We ran PBEsol on HSE06 geometries on a nearest-neighbor Si_Al–Ti_Al pair in wurtzite AlN (P63mc, #186) (charge 0, spin 1, about C1 symmetry, nucleus: Al with 4 N at 1.83 to 1.90 Å, 3.16 Å from the atom with the most spin) and found that its quadrupole coupling eQVzz/h of ²⁷Al is -3.87 MHz and its net spin on the atom (in its Voronoi cell) is 0.014 electrons.

We ran PBE0-D3(BJ)/SMD//B3LYP-D4 on Ge(GeH3)3-GeH3 as a germanium cluster model, Ge-Ge bond oxidized by H2O2(aq) with HCl(aq) (+3 explicit H2O, [preassociated etchant] = 1 M, one-step oxidation) (remark: this method missed its lab check; ωB97M-V's barriers for Ge and SiGe are far above those from measured etch rates) and found that its Gibbs energy barrier at 25 °C (largest rise from the reactants or any minimum reached first) is 128.6 kJ/mol and its log10 of the Eyring rate per bond in s⁻¹ (25 °C, 1 mol/L of preassociated etchant) is -9.7.

We ran transition-state theory with Eckart tunneling on r²SCAN-D4//ωB97X-D3(BJ) on the protolytic elimination of CH4 from In(CH3)3 + CH3SH to form In(CH3S)(CH3)2 in the gas phase (remark: the same calculation in ωB97M-V missed its lab check on rates) and found that its log10 of the rate constant in cm³ molecule⁻¹ s⁻¹ (100 °C, high-pressure limit) is -16.9, its log10 of the rate constant in cm³ molecule⁻¹ s⁻¹ (200 °C, high-pressure limit) is -16.5, its log10 of the rate constant in cm³ molecule⁻¹ s⁻¹ (300 °C, high-pressure limit) is -16.1 and its log10 of the rate constant in cm³ molecule⁻¹ s⁻¹ (400 °C, high-pressure limit) is -15.9.

When a W_HfV_S defect pair in a free-standing 1T-HfS2 monolayer is calculated with HSE06 (remark: such sites, shapes and spins missed their lab check), the net spin moment (charge 0) is 2 μB, the distance from the W atom to its nearest neighbour, S (charge 0) is 2.35 Å, the Bader charge of the W atom (charge 0) is 1.30 e, the net spin moment (charge -1) is 1 μB, the distance from the W atom to its nearest neighbour, S (charge -1) is 2.37 Å and the Bader charge of the W atom (charge -1) is 1.11 e.

When the reaction Ir(CH2CHCHCH2)(Cp)* → Ir(cyclo[CCHCHCHCH])(CH2CHCHCH2)* + H* on Ir(211) precovered with 7.7 NH per nm² (1.82 nm² cell) is calculated with harmonic transition-state theory on r²SCAN+rVV10//rev-vdW-DF2 (remark: the same calculation in rev-vdW-DF2 missed its lab check on clean surfaces' barriers; any barrier to entering the layer is left out; may be too fast, as any rise to the separated fragments isn't counted), the log10 of the reaction probability per collision from the gas (300 °C, if the layer doesn't block it) is 0.0.

When a free-standing (001) film of 10 cation layers cut from rutile (P42/mnm) GeO2 (2×2 cell, with 4 H2O taken up on each face per 78 Å² cell) is calculated with one-shot HSE06 on r²SCAN+rVV10 orbitals and geometries (remark: not checked against measurements; sensitive to the arrangement of H; the k-mesh can miss a band edge), the electron affinity (from the bulk band edge, mean of both faces) is 3.59 eV.

We ran r²SCAN+rVV10 on the band of the symmetric C-H stretch of CH3 bonded to Al (one mode per cell) at the reacting site after the step SiMe3* → SiMe2* + Me* (earlier: SiMe3(NMe2) dissociates at its bond to NMe2) on clean Al(111) surface (1.1 nm² supercell) (remark: not checked against measurements; the product may have lower forms) and found that its infrared intensity (per cell, field normal to the surface) is 4.4 km/mol.

We ran transition-state theory on rev-vdW-DF2//r²SCAN+rVV10 on the reaction NMe2* → MeN=CH2* + H* (ligand's decomposition on a metal; following HNMe2 → NMe2* + H) on W(110) clean surface (surface cell area 1.13 nm²) and found that its log10 of the rate constant of crossing the barrier in s⁻¹ (100 °C) is 7.7, its log10 of the rate constant of crossing the barrier in s⁻¹ (200 °C) is 8.8, its log10 of the rate constant of crossing the barrier in s⁻¹ (300 °C) is 9.5 and its log10 of the rate constant of crossing the barrier in s⁻¹ (400 °C) is 10.0.